crystal	symmetry	system	method	remark	formation energy [eV]
orthorhombic Zr<sub>2</sub>IrPtSi<sub>2</sub>	Pmn2<sub>1</sub>	neutral Pt<sub>Si</sub> (next to 3 Ir, 1 Pt and 5 Zr), 24-atom cell, from the pure elements	PBEsol	-	1.81
monoclinic TiPt<sub>3</sub>SSe<sub>7</sub>	Cm	neutral Va<sub>Pt</sub> (site 1 of 3), 24-atom cell, from the pure elements	r²SCAN+D3(BJ)	-	3.34
trigonal CdHgTe<sub>2</sub>	P3m1	neutral Va<sub>Te</sub> (site 2 of 6), 36-atom cell, from the pure elements	HSE06	doubtful: it includes the strain energy of another functional's geometry	3.28
triclinic Mo<sub>4</sub>SSe<sub>3</sub>Te<sub>4</sub>	P1	neutral Se<sub>Te</sub> (site 1 of 4), 24-atom cell, from the pure elements	HSE06	doubtful: it includes the strain energy of another functional's geometry	-0.61